Calculated properties

Ru (P63/mmc), stretched equally in all directions within (11-20), thickness unconstrained
functional: DFT-r2SCAN
mean in-plane true stress (at 0.8% biaxial strain): 5.50 GPa
mean in-plane true stress (at 2% biaxial strain): 13.2 GPa
mean in-plane true stress (at 4% biaxial strain): 24.1 GPa
mean in-plane true stress (at 6% biaxial strain): 32.8 GPa

NbLiO3 (R3c), LiNbO3 structure, (11-20) biaxial tension, equal in-plane strains, zero out-of-plane normal stress
functional: DFT-PBEsol
mean in-plane true stress (at 0.8% biaxial strain): 1.86 GPa
mean in-plane true stress (at 2% biaxial strain): 4.48 GPa
mean in-plane true stress (at 4% biaxial strain): 8.15 GPa
mean in-plane true stress (at 6% biaxial strain): 10.6 GPa

GaSb (F-43m), in biaxial tension in (111), equal strains in the plane, free along its normal
functional: DFT-PBEsol
mean in-plane true stress (at 12% biaxial strain): 8.08 GPa
mean in-plane true stress (at 14% biaxial strain): 8.58 GPa
mean in-plane true stress (at 16% biaxial strain): 8.90 GPa
mean in-plane true stress (at 18% biaxial strain): 9.09 GPa
mean in-plane true stress (at 20% biaxial strain): 9.15 GPa
mean in-plane true stress (at 22% biaxial strain): 9.11 GPa

BAs (F-43m), stretched equally in all directions within (110), thickness unconstrained
functional: DFT-PBEsol
mean in-plane true stress (at 0.8% biaxial strain): 2.79 GPa
mean in-plane true stress (at 2% biaxial strain): 6.69 GPa
mean in-plane true stress (at 4% biaxial strain): 12.4 GPa
mean in-plane true stress (at 6% biaxial strain): 17.0 GPa
mean in-plane true stress (at 8% biaxial strain): 20.8 GPa
mean in-plane true stress (at 10% biaxial strain): 23.7 GPa